Computed values

Q: What does r²SCAN give for the (023) surface of Ti3AlGeSi4 [Cmc21]?
A: The surface energy is 1.69 J/m².

Q: What does r²SCAN give for a (0001)-oriented surface of LaAl3C3 [P63/mmc, No. 194]?
A: The surface energy is 1.45 J/m².

Task: estimate the r²SCAN+rVV10 result for a (301)-oriented surface of In4PbBi3 [I4/mcm, No. 140].
Answer: surface energy 0.49 J/m²

Task: estimate the r²SCAN+rVV10 result for a (100)-oriented surface of BaBi2Te4 [Pnma, No. 62].
Answer: surface energy 0.38 J/m²

Q: What does r²SCAN give for the (0001) surface of W3TeS5 [R3m] (remark: may be polar)?
A: The surface energy is 0.04 J/m².

Task: estimate the r²SCAN+rVV10 result for the (010) surface of Sm3Ru2In [Cmcm].
Answer: surface energy 1.18 J/m²

Task: estimate the r²SCAN+rVV10 result for a (116)-oriented surface of CdBe4Te5 [I-4m2, No. 119] (remark: perhaps lowered by a distortion).
Answer: surface energy 0.58 J/m²

Task: estimate the r²SCAN result for the (10-11) surface of W2Co3Si [P63/mmc].
Answer: surface energy 3.04 J/m²

Q: What does r²SCAN+U give for a (012)-oriented surface of perovskite Mn2FeSbO6?
A: The surface energy is 1.27 J/m².

Task: estimate the r²SCAN+rVV10 result for the (213) surface of Cu3AsO4 [I-42m] (remark: perhaps lowered by a distortion).
Answer: surface energy 0.28 J/m²

Q: What does r²SCAN give for a (001)-oriented surface of KNb4O4N [P4/mmm, No. 123]?
A: The surface energy is 0.60 J/m².

Q: What does r²SCAN give for a (110)-oriented surface of BaMg2Al2N4 [P4/m, No. 83] (another termination)?
A: The surface energy is 1.73 J/m².

Task: estimate the r²SCAN+rVV10 result for the (110) surface of Bi2B3Br3 [P1].
Answer: surface energy 0.15 J/m²

Task: estimate the r²SCAN result for a (100)-oriented surface of Ge2Si [P-42m, No. 111].
Answer: surface energy 1.31 J/m²

Q: What does r²SCAN+rVV10 give for a (100)-oriented surface of Ba2Al2Se5 [Pbca, No. 61]?
A: The surface energy is 0.47 J/m².

Task: estimate the r²SCAN result for a (112)-oriented surface of LiCuP2N4 [I-4, No. 82] (remark: may be polar).
Answer: surface energy 2.13 J/m²

Q: What does r²SCAN give for the (10-1) surface of Ta5NbC6 [C2/m]?
A: The surface energy is 1.69 J/m².

Task: estimate the GGA-PBEsol result for a (0001)-oriented surface of Zr21Si6C6N22 [P-3m1, No. 164].
Answer: surface energy 3.23 J/m²

Q: What does r²SCAN+rVV10 give for a (101)-oriented surface of ordered In0.5Ga0.5Sb [I-42d, No. 122]?
A: The surface energy is 0.72 J/m².

Q: What does r²SCAN+rVV10 give for a (010)-oriented surface of RbSiF5 [P21/c, No. 14]?
A: The surface energy is 0.32 J/m².

Task: estimate the r²SCAN result for a (112)-oriented surface of HfW2B4 [Immm, No. 71].
Answer: surface energy 2.33 J/m²

Q: What does r²SCAN give for a (001)-oriented surface of La4ZnO4TeSe2 [I-4m2, No. 119] (another termination) (remark: may be polar)?
A: The surface energy is 1.66 J/m².

Q: What does r²SCAN give for a (100)-oriented surface of Ir2Ga [P2/m, No. 10]?
A: The surface energy is 1.72 J/m².

Q: What does r²SCAN give for a (001)-oriented surface of Mg5Mo6O15 [I-4m2, No. 119]?
A: The surface energy is 1.11 J/m².

Q: What does r²SCAN give for a (011)-oriented surface of orthorhombic palladium monogermanide?
A: The surface energy is 1.00 J/m².

Task: estimate the r²SCAN+rVV10 result for a (001)-oriented surface of Lu2HfSnS6 [C2/m, No. 12].
Answer: surface energy 0.24 J/m²

Q: What does r²SCAN give for a (10-12)-oriented surface of Sc2Mg3Pb3 [P63/mcm, No. 193]?
A: The surface energy is 0.65 J/m².

Q: What does r²SCAN give for a (01-12)-oriented surface of CoNi [R-3m, No. 166]?
A: The surface energy is 2.28 J/m².

Q: What does r²SCAN give for a (010)-oriented surface of alpha-bismuth stannate [Cc, No. 9]?
A: The surface energy is 1.15 J/m².

Q: What does r²SCAN give for the (221) surface of ZrGaAl2 [P4/mmm]?
A: The surface energy is 1.21 J/m².

Q: What does r²SCAN give for the (3-1-21) surface of Dy7O9F3 [R3] (remark: may be polar)?
A: The surface energy is 1.06 J/m².

Task: estimate the r²SCAN result for a (101)-oriented surface of TaZnGa2 [I-4m2, No. 119].
Answer: surface energy 1.74 J/m²